Calculated properties

Formula  Symmetry  Functional  Remark  Formation enthalpy [eV atom⁻¹]
tetragonal K5AgO2Po  #123  DFT-LDA  -  -1.08
orthorhombic Ti2VPd3Ge3  #38  DFT (PBEsol)  not the ground state; doubtful  -0.61
SrAu2Zn2  I4/mmm  optPBE-vdW  -  -0.57
tetragonal Rb4KAgTe2H2  #139  BLYP  -  -0.71
trigonal In2Al2NSb3  #156  DFT-LDA  -  0.03
rhombohedral In2SnS  #166  r2SCAN+SOC  -  -0.21
orthorhombic WIn2BiO8  #65  MS1  -  -1.61
tetragonal K2ScCl5  #123  r2SCAN meta-GGA  -  -2.34